Task: estimate the r2SCAN shifted to the HSE06 gap result for Cs$_{2}$B$_{2}$S$_{3}$O$_{13}$ (space group P2$_{1}$/c).
Answer: direct absorption edge (α = 1 μm⁻¹) 8.79 eV, theoretical excess of the optical onset over the energy gap 0.85 eV, direct absorption edge (α = 10 μm⁻¹) 9.62 eV, 589 nm absorption coefficient due to k-conserving transitions 0.00 per μm and ideal PCE at 0.5 μm absorber thickness (direct transitions only) 0.0 %

Q: What does r²SCAN give for MoRh$_{6}$Zn (space group P4/mmm)?
A: The electronic DOS at the Fermi energy is 0.86 per eV per atom.